First-principles data

HfO$_2$ (amorphous, 6.7 surface OH per nm²), surface Hf atom (bonded to 6 O, and to N of the adsorbate; 1.5 Å below the adsorbate-free surface's top heavy atom) beside reacted Al(NMe2)3 (turned into C6H19AlN3 (with H from the slab, on Hf and O)), at a coverage of 0.84/nm² / r2SCAN ΔSCF on r2SCAN+rVV10 geometries (remark: its lab check passed, but had no case like this; one small patch, and a learned potential made the glass; other products may be lower; less sure for a transition metal in a compound) / Hf 4f7/2 BE shift from the substrate signal 0.58 eV / Hf 4f7/2 CLS in the initial-state approximation, relative to the substrate peak 0.44 eV / ΔBE_final(Hf 4f7/2) vs. substrate peak 0.14 eV